Simulation summary

Compound, Symmetry, System, Theory, Remark, Result, expt.
GaSb, "R-3m, rhombohedral", -, PBE+D3(BJ), -, density of states within about 0.2 eV of the Fermi level 0.502 states/eV per atom; mean Fermi velocity 13.06 10⁵ m/s, -
SnCdS2, "P4mm, tetragonal", -, DFT (LDA), doubtful, density of states within about 0.2 eV of the Fermi level 0.231 states/eV per atom, -
NbWS4, "P-6m2, hexagonal", in the unit cell of WVS4, DFT-PBE, -, density of states within about 0.2 eV of the Fermi level 0.404 states/eV per atom, -
In2SnTe4, "I-4m2, tetragonal", -, DFT (LDA), -, density of states within about 0.2 eV of the Fermi level 0.509 states/eV per atom, -
ReMo2, "Fmmm, orthorhombic", "biaxial ε∥ = +1%, (001) plane", DFT-PBE, -, density of states within about 0.2 eV of the Fermi level 0.887 states/eV per atom; mean Fermi velocity 6.472 10⁵ m/s, -
CdGeAs2, "P3m1, trigonal", 2 GPa, DFT-PBE, -, density of states within about 0.2 eV of the Fermi level 0.367 states/eV per atom; mean Fermi velocity 3.961 10⁵ m/s, -
Zn2CuTe3, "P3m1, trigonal", 2 GPa, DFT-PBE, -, density of states within about 0.2 eV of the Fermi level 0.376 states/eV per atom, -
SnHfSe2Te2, -, 2D sheet, DFT-PBE, doubtful, density of states within about 0.2 eV of the Fermi level 0.189 states/eV per atom, -
In2GaSb3, P3m1, -, PBE+SOC, doubtful, density of states within about 0.2 eV of the Fermi level 0.029 states/eV per atom, -
WTi2N3, "Immm, orthorhombic", -, DFT (LDA), -, density of states within about 0.2 eV of the Fermi level 0.443 states/eV per atom, -
AgAuTa2, "Pmmm, orthorhombic", -, DFT-PBE, -, density of states within about 0.2 eV of the Fermi level 0.778 states/eV per atom; mean Fermi velocity 4.812 10⁵ m/s, -
Pb2Si3C4Ge, "R3m, rhombohedral", -, DFT-r2SCAN, -, density of states within about 0.2 eV of the Fermi level 0.173 states/eV per atom, -
SnPdSb2, "R3m, rhombohedral", -, DFT (LDA), -, density of states within about 0.2 eV of the Fermi level 0.408 states/eV per atom; mean Fermi velocity 7.153 10⁵ m/s, -
NiPdCoSi6, "Imm2, orthorhombic", -, optB88-vdW, -, density of states within about 0.2 eV of the Fermi level 0.250 states/eV per atom, -
ordered Hf0.5Zr0.5N, "P4/mmm, tetragonal", in the unit cell of HfTiN2, rev-vdW-DF2, -, density of states within about 0.2 eV of the Fermi level 0.264 states/eV per atom; mean Fermi velocity 11.48 10⁵ m/s, -
CoIrPt2CuAl5, Pm, on the lattice of CoIrNi2CuAl5, DFT-PBE, -, density of states within about 0.2 eV of the Fermi level 0.300 states/eV per atom, -
WMoP3As, Cm, -, DFT (LDA), -, density of states within about 0.2 eV of the Fermi level 0.181 states/eV per atom, -
Sr2CuCoO6, P4/mmm, +1% uniaxial strain along [100], DFT-PBEsol, -, "density of states within about 0.2 eV of the Fermi level 0.643 states/eV per atom; spin polarisation near the Fermi level -62.24 %; largest spin moment on one atom 1.856 μB; energy relative to the unstrained cell 0.398 meV/atom; uniaxial stress, positive in tension 1.450 GPa", -
Ga3SbN4, "P-43m, cubic", -, r2SCAN+D3(BJ), -, density of states within about 0.2 eV of the Fermi level 0.221 states/eV per atom, -
rock-salt VC, Fm-3m, -, DFT (LDA), -, density of states within about 0.2 eV of the Fermi level 0.533 states/eV per atom; mean Fermi velocity 4.881 10⁵ m/s, -
niccolite (NiAs), -, under uniaxial strain of +2.25% in the [11-20] direction, DFT (LDA), -, "density of states within about 0.2 eV of the Fermi level 0.627 states/eV per atom; mean Fermi velocity 5.151 10⁵ m/s; energy relative to the unstrained cell 2.298 meV/atom; uniaxial stress, positive in tension 2.607 GPa", -
L10 FeNi, P4/mmm, -, LAK, -, density of states within about 0.2 eV of the Fermi level 0.678 states/eV per atom; mean Fermi velocity 4.514 10⁵ m/s; spin polarisation near the Fermi level -65.81 %; largest spin moment on one atom 3.095 μB, "Fe0.5Ni0.5 (alloy, Fm-3m): ordered moment = 2.54 μB (single crystal, for Fe, 300 K, disordered, neutron scattering)"
Ir2Pt2SiGe3, "Pm, monoclinic", in the unit cell of Pt2Ni2SiGe3, DFT-PBEsol, -, density of states within about 0.2 eV of the Fermi level 0.144 states/eV per atom, -
HgHfNSb, P3m1, -, DFT-PBE, doubtful, density of states within about 0.2 eV of the Fermi level 0.172 states/eV per atom, -
BiRbO3, "Pm-3m, cubic", -, SCAN, doubtful, density of states within about 0.2 eV of the Fermi level 0.355 states/eV per atom, -
LiLaIn6, P4/mmm, -, PBE+SOC, -, density of states within about 0.2 eV of the Fermi level 0.497 states/eV per atom, -
CoCu2, I4/mmm, "+2% biaxial strain in the (110) plane, other dimensions held", vdW-DF-cx, -, "density of states within about 0.2 eV of the Fermi level 0.857 states/eV per atom; mean Fermi velocity 3.471 10⁵ m/s; spin polarisation near the Fermi level -63.35 %; largest spin moment on one atom 1.579 μB; energy relative to the unstrained cell 10.89 meV/atom; mean in-plane stress, positive in tension 7.228 GPa", -
AlPAs2, "P-3m1, trigonal", -, DFT-r2SCAN, -, density of states within about 0.2 eV of the Fermi level 0.219 states/eV per atom, -
B2 AlNi, "Pm-3m, cubic", "biaxial ε∥ = -1%, (001) plane", DFT-PBE, -, "density of states within about 0.2 eV of the Fermi level 0.423 states/eV per atom; mean Fermi velocity 7.245 10⁵ m/s; energy relative to the unstrained cell 0.753 meV/atom; mean in-plane stress, positive in tension -1.055 GPa", -
BiTe, Fm-3m, -, DFT-PBEsol, doubtful, density of states within about 0.2 eV of the Fermi level 0.812 states/eV per atom; mean Fermi velocity 11.72 10⁵ m/s, -
CrZrN2, "P-6m2, hexagonal", -, PW91, doubtful, density of states within about 0.2 eV of the Fermi level 0.439 states/eV per atom, -
full-Heusler SnFe2Ti, -, -, PW91, doubtful, density of states within about 0.2 eV of the Fermi level 0.112 states/eV per atom, -